Formula	Case	Theory	Remark	log10(k_max / s⁻¹) for total one-step unimolecular decomposition via monomers at 100 °C, with k_max an upper bound	log10(k_max / s⁻¹) for total one-step unimolecular decomposition via monomers at 200 °C, with k_max an upper bound	log10(k_max / s⁻¹) for total one-step unimolecular decomposition via monomers at 300 °C, with k_max an upper bound	log10(k_max / s⁻¹) for total one-step unimolecular decomposition via monomers at 400 °C, with k_max an upper bound	Temperature at which an upper bound on the total one-step unimolecular decomposition rate by way of monomers reaches 0.01 s⁻¹ [°C]
gaseous IrCl3	10 Pa in 100 Pa of N2	unimolecular rate theory on ωB97M-V//PBE0-D3(BJ)	this method missed its lab check on main-group rates; the vapour is mostly oligomers, which may decompose faster; faster routes may be missing; spin-orbit coupling is treated only roughly	-25.0	-15.7	-9.7	-5.7	580